monoclinic Ta<sub>2</sub>Nb<sub>4</sub>AsP<sub>5</sub> (space group Cm), -0.5% uniaxial strain along [001] by GGA-PBE => strain energy per atom 0.289 meV/atom, applied uniaxial stress (σ > 0 for tension) -1.041 GPa
monoclinic ordered Hg<sub>0.25</sub>Mg<sub>0.75</sub>S (space group Pm), at 4.5 GPa by PET-MAD-S 1.6 (machine-learned potential) => volume per atom 22.0 Å^3/atom